| compound | symmetry | theory | electron-phonon resistivity at 300 K [μΩ cm] |
|---|---|---|---|
| NbTaTl2Se4 | P-6m2, hexagonal | DFT-PBEsol | 149.8 |